At the r2SCAN meta-GGA level, FeMoTa4(100) surface [P4/mmm, tetragonal] (terminated by Ta2Mo over Ta2Fe and, on the other side, terminated by Ta2Fe over Ta2Mo) shows an average surface formation energy of 3.17 J m-2 and a half the trace of the mean surface stress tensor (tensile positive) of 2.2 N/m.

At the r2SCAN meta-GGA level, a randomly substituted solid solution of Pd0.254Ag0.746 [Fm-3m, cubic] shows a formation energy of -0.06 eV per atom.

According to r²SCAN with HSE06 band edges, magnesium-site iron in Pt2PdMgO6 [Cmmm, orthorhombic] has a zero-phonon line for electron capture in charge state +1 of 1.31 eV, a lattice reorganization energy λ (e⁻ capture, initial q = +1) of 0.14 eV, an emission peak energy for radiative electron capture in charge state +1 of 1.17 eV and a PL FWHM (300 K, electron capture, initial charge +1) of 0.20 eV.

According to HSE06 hybrid DFT, Cd3HgTe4(001) surface [P-4m2, tetragonal] (terminated by half a plane of Hg over Te, from the bulk band edges) has an electron affinity (EA) of 4.30 eV.

At the HSE06 hybrid DFT level, a vacancy of S next to a vacancy of W in 2H-WS2 [P63/mmc] (remark: a lower state of v_S–v_W(-1) may be missing) shows an E_b (energy cost of separating the pair) for V_S^× + V_W′ ⇌ (V_S–V_W)′ of 2.06 eV.

At the HSE06 hybrid DFT level, Ti2SrBaO6(100) surface [P4/mmm, tetragonal] (terminated by BaSrO2 over Ti2O4, from the bulk band edges) shows an electron affinity (EA) of 0.74 eV.

According to r²SCAN with HSE06 band edges, aluminum-site zirconium in Al7BN8 [Cm, monoclinic] (site 4b at 0.34 0.24 0.17, in the growth that favours it most) has a formation energy (E_F = E_g/2) of 1.43 eV.

At the r²SCAN+rVV10 level, a neutral tellurium vacancy in Zr2Te3 [R-3, rhombohedral] (Te-rich) shows a formation enthalpy of 4.01 eV.